DFT results

compound; functional; remark; net atomic charge of Rh in the product from Hirshfeld population analysis [e]
oxidative addition reaction Rh(CH2CHCH2)(CO)2 + N2H4 → Rh(CH2CHCH2)(NH2)2(CO)2 in the gas phase; ωB97X-D3(BJ); a species has a lower, rearranged form; 0.43